First-principles data

When MgCdCu2O4 (space group Pm) (+1.2% shear strain between [010] and [100]) is calculated with DFT-PBE, the D(E) averaged from about 0.2 eV below to about 0.2 eV above EF is 0.601 states/eV per atom, the spin polarization around the Fermi energy is -18.51 % and the highest spin moment of any atom is 0.509 Bohr magnetons.
When SrCaFe4O8 (space group Imm2, orthorhombic) is calculated with PBE+U, the average volume per atom is 14.3 Å³ per atom.
We ran MACE-MPA-0 (machine-learned potential) on InGaAl2O6 (space group Cm, monoclinic) and found that its G_VRH is 69.61 GPa, its VRH-averaged elastic modulus E is 181.2 GPa, its Poisson's ratio (Hill) is 0.301, its aggregate compressional wave velocity VP is 7.053 km/s, its polycrystalline transverse sound velocity is 3.760 km/s and its θD from elastic constants is 557.6 K.
When ScZnAlO4 (space group R3m, rhombohedral) (+1.5% biaxial (0001) strain at constant perpendicular cell length) is calculated with PET-OMat-S (machine-learned potential), the energy relative to the unstrained structure is 5.807 meV atom⁻¹ and the mean in-plane normal stress in the tension-positive convention is 5.387 GPa.